Formula & Space group & Case & Functional & Result \\
\hline
indium thallium gallium selenide InTl$_2$GaSe$_4$ & P2/m, no. 10 & +1.5% biaxial strain in (001), no Poisson relaxation & GGA-PBEsol & average distance from each atom to its closest neighbor 2.818 angstrom; minimum first-shell distance around In 2.768 angstrom; first-shell In bond distance (max.) 2.780 angstrom \\
tungsten molybdenum antimonide WMoSb$_2$ & P-6m2, no. 187 & +1.6% biaxial strain in (10-10), no Poisson relaxation & GGA-PBE & average distance from each atom to its closest neighbor 2.772 angstrom; minimum first-shell distance around Sb 2.772 angstrom; first-shell Sb bond distance (max.) 2.781 angstrom \\
GaAlInB5N8 & Pm & -2.25% biaxial strain in the (001) plane, other dimensions held & GGA-PBEsol & average distance from each atom to its closest neighbor 1.604 angstrom; minimum first-shell distance around N 1.440 angstrom; first-shell N bond distance (max.) 1.869 angstrom \\
hafnium molybdenum sulfide Hf$_2$MoS$_6$ & - & 2D sheet & GGA-PBEsol & average distance from each atom to its closest neighbor 2.468 angstrom; distance between the outermost atomic planes 3.015 angstrom; a 3.433 angstrom; lattice constant b 17.96 angstrom; average distance from the Mo site to its 6 nearest neighbors 2.442 angstrom \\
hafnium zirconium titanium silicide HfZr$_2$TiSi$_8$ & Cm, no. 8 & applied [001]–[010] shear of +6.75% & GGA-PBE & average distance from each atom to its closest neighbor 2.505 angstrom; minimum first-shell distance around Zr 2.640 angstrom; first-shell Zr bond distance (max.) 3.030 angstrom \\
ZrSi$_2$ (zirconium disilicide) & Fddd, no. 70 & +3% biaxial strain in (001), no Poisson relaxation & GGA-PBEsol & average distance from each atom to its closest neighbor 2.669 angstrom; minimum first-shell distance around Zr 2.722 angstrom; first-shell Zr bond distance (max.) 3.054 angstrom \\
WO$_3$ (tungsten(VI) oxide) & Pm-3m, no. 221 & uniaxial [001] strain of +2%, laterally clamped & GGA-PBEsol & average distance from each atom to its closest neighbor 1.914 angstrom; minimum first-shell distance around W 1.904 angstrom; first-shell W bond distance (max.) 1.942 angstrom \\
Mo₂SSeTe₂ & Cm & shear strain of +2.25% between the [100] and [010] directions & rVV10 & average distance from each atom to its closest neighbor 2.568 angstrom; minimum first-shell distance around Te 2.736 angstrom; first-shell Te bond distance (max.) 2.773 angstrom \\
SnGeO$_4$ & Cmmm, no. 65 & applied [100]–[001] shear of +2.25% & GGA-PBEsol & average distance from each atom to its closest neighbor 1.927 angstrom; minimum first-shell distance around O 1.884 angstrom; first-shell O bond distance (max.) 2.079 angstrom \\
Ta3WC4 & C2/m & +3% biaxial strain in the (001) plane, other dimensions held & GGA-PBE & average distance from each atom to its closest neighbor 2.229 angstrom; minimum first-shell distance around C 2.221 angstrom; first-shell C bond distance (max.) 2.306 angstrom \\
yttrium hafnium titanium oxide Y$_2$HfTiO$_7$ & Cm, no. 8 & +1% biaxial strain in (100), no Poisson relaxation & GGA-PBEsol & average distance from each atom to its closest neighbor 1.949 angstrom; minimum first-shell distance around Hf 1.957 angstrom; first-shell Hf bond distance (max.) 2.005 angstrom \\
Li$_6$PAs & P-6m2, no. 187 & +4.5% biaxial strain in (10-10), no Poisson relaxation & GGA-PBE & average distance from each atom to its closest neighbor 2.573 angstrom; minimum first-shell distance around As 2.512 angstrom; first-shell As bond distance (max.) 2.935 angstrom \\